First-principles data

Q: What does vdW-DF-C09 give for tetragonal LaZnAl2Ga [#107]?
A: The near-Fermi-level density of states (DOS, window half-width ≈ 0.2 eV) is 0.345 states/eV per atom.

Q: What does r2SCAN+D3(BJ) give for TaW2S4Se2 [P3m1] (+2.25% biaxial strain in the (0001) plane)?
A: The near-Fermi-level density of states (DOS, window half-width ≈ 0.2 eV) is 0.269 states/eV per atom, the E_strain is 15.96 meV per atom and the mean in-plane stress (negative in compression) is 5.633 GPa.

Q: What does r2SCAN give for rhombohedral Ta3WGe3 [#160] (remark: doubtful)?
A: The near-Fermi-level density of states (DOS, window half-width ≈ 0.2 eV) is 0.797 states/eV per atom.

Q: What does HSE06 give for orthorhombic V2IrRh [#65] (under +3.6% shear between [100] and [001])?
A: The near-Fermi-level density of states (DOS, window half-width ≈ 0.2 eV) is 0.227 states/eV per atom.